| crystal | space group | system | functional | remark | result |
|---|---|---|---|---|---|
| HFeSe2 | Pnnm | - | PBEsol | - | net spin moment 0.2 Bohr magnetons per atom |
| orthorhombic Mo$_{2}$W | Fmmm, #69 | +1.5% biaxial strain in the (001) plane, other dimensions held | PBE | without LO-TO splitting | highest optical phonon frequency at Γ 221 cm-1 |
| orthorhombic BaBi$_{2}$ | Cmcm, #63 | - | LDA | - | electronic DOS in a window of about ±0.2 eV centered on the Fermi energy 0.370 states/eV per atom |
| Cu2CoSnTe4 | C2 | - | TPSS | - | electronic DOS in a window of about ±0.4 eV centered on the Fermi energy 0.356 states/eV per atom; largest on-site spin moment 2.015 μ_B |
| cubic B$_{6}$Ni$_{20}$Zn$_{3}$ | Fm$\bar{3}$m, #225 | - | PBE | - | largest on-site spin moment 0.000 μ_B |
| Na3CoO3 | I-43m | - | PBE | - | unit cell dimension a 9.607 Å; density ρ 2.635 g/cc; average nearest-neighbor distance 2.034 Å; shortest Co nearest-neighbour distance 1.786 Å; d$_{max}$ from Co to its first coordination shell 1.786 Å |
| hexagonal moly disilicide | - | +0.8% uniaxial strain along [1-100] | PBEsol | - | energy difference ΔE with respect to the unstrained lattice 0.967 meV atom⁻¹; applied uniaxial stress (σ > 0 for tension) 3.015 GPa |
| rhombohedral SSeSn | R3m, #160 | - | RPBE | - | electronic DOS in a window of about ±0.2 eV centered on the Fermi energy 0.316 states/eV per atom; ⟨v$_{F}$⟩ 5.431 10⁵ m/s |
| orthorhombic AsIInTl | Fmmm, #69 | - | PBE | - | unit cell dimension a 7.467 Å; unit cell dimension b 11.58 Å; lattice parameter c 12.35 Å; density ρ 6.481 g/cc; average nearest-neighbor distance 2.983 Å |
| Zn6S4TeSe | R3 | - | PBEsol | - | volume per atom 21 Å³/atom |
| orthorhombic CuNiSn$_{2}$ | Pnnm, #58 | - | PBE | - | density ρ 8.173 g/cc; average nearest-neighbor distance 2.608 Å; unit cell dimension a 5.120 Å; unit cell dimension b 7.034 Å; lattice parameter c 4.058 Å; average distance from the Ni site to its 8 nearest neighbors 2.640 Å |
| hexagonal CHg$_{2}$Na$_{2}$S | P$\bar{6}$m2, #187 | - | LDA | - | heat of formation 0.4 eV per atom |
| monoclinic ordered Sn$_{0.25}$Ge$_{0.75}$S$_{0.25}$Se$_{0.75}$ | Pm, #6 | +2.4% uniaxial strain along [010] | rev-vdW-DF2 | - | volume per atom 24 Å³/atom |
| monoclinic hafnium(IV) silicate | C2, #5 | - | PBE | - | effective mass of electrons 0.65 m0 |
| Ag2HgTiO4 | P-3m1 | - | LDA | - | calculated energy band gap 0.0 eV |
| rhombohedral BiBrGa$_{2}$ | R3m, #160 | - | GLLB-SC | doubtful | hole effective mass m$_{h}$* harmonically averaged over directions 0.170 m0 |